Computed values

With PBEsol on HSE06 geometries, we obtain for an interstitial fluorine atom next to a single vacancy in diamond cubic silicon (charge 0, spin 1/2, about Cs symmetry, nucleus: F with 1 Si at 1.64 Å, part of the defect, 2.88 Å from the atom with the most spin) a ∫(ρ↑ − ρ↓) dV over the atom's Voronoi cell of 0.030 electrons.